DFT results

When orthorhombic CaZnO2 (Pnma) is calculated with r2SCAN meta-GGA, the theoretical min. direct gap is 2.72 eV.
When cubic VIrGe (F-43m) is calculated with r2SCAN meta-GGA, the theoretical min. direct gap is 1.35 eV.
When trigonal Cs2Lu4Ga4Hf4O21 (P3) is calculated with r2SCANh, the theoretical min. direct gap is 4.75 eV, the mass density is 6.74 g/cc and the decomposition energy (negative if stable) is 120 meV/atom.
When orthorhombic Sc2ZrO5 (Cmcm) is calculated with HSE06 hybrid DFT, the theoretical min. direct gap is 6.32 eV and the theoretical E_g^SOC is 6.21 eV.